Crystal, System, Theory, Remark, Result
"e + SbO2(OH) → O + SbO(OH)+ + 2e (dissociative ionization, gas phase)", -, ωB97M-V//ωB97X-D3(BJ), "not checked against measurements; unsure, as CCSD(T) disagrees", thermochemical threshold energy at 0 K 11.76 eV
w-AlN:Sc with Sc at 45.8% of cation sites, "stress-free, one quasi-random Al26Sc22N48 cell", DFT-PBEsol, the same calculation in r2SCAN+rVV10 missed its lab check, optical permittivity perpendicular to c 5.75; optical permittivity along c 6.18